DFT results

1. HfSe3TeZr in C2/m, #12: rVV10 mean atomic volume 27.7 Å3/atom
2. Al2AsIn3P4 in Cm, #8: r2SCAN mean atomic volume 24.0 Å3/atom